When a defect pair of Hf at the Ga position and Zn at the Ga position in β-Ga₂O₃ (charge +1, spin 1/2, on the Ga site with 4 O at a mean 1.84 Å and the Ga site with 6 O at a mean 2.00 Å, about C1 symmetry, nucleus: Ga with 4 O at 1.82 to 1.87 Å, 3.19 Å from the atom with the most spin) is calculated with r2SCAN on HSE06 geometries (remark: the sign means little, as η is near 1), the nuclear quadrupole coupling constant (NQCC) of gallium-69 is 18.9 MHz. We ran DFT-HSE06 on a defect pair of As at the N position and Fe at the Ga position in wurtzite GaN (charge -1, spin 2, about C1 symmetry, nucleus: Ga with 4 N at 1.91 to 1.96 Å, 3.15 Å from the atom with the most spin, mean of 2 alike) and found that its nuclear quadrupole coupling constant (NQCC) of gallium-69 is -13.4 MHz, its quadrupolar asymmetry parameter ηQ is 0.42, its integrated spin magnetization in the atom's Voronoi volume is 0.008 electrons, its s-projected spin magnetization within the atom's PAW sphere is 0.003 electrons, its Np↑ − Np↓ in the atom's PAW sphere is 0.003 electrons and its Nd↑ − Nd↓ in the atom's PAW sphere is 0.003 electrons.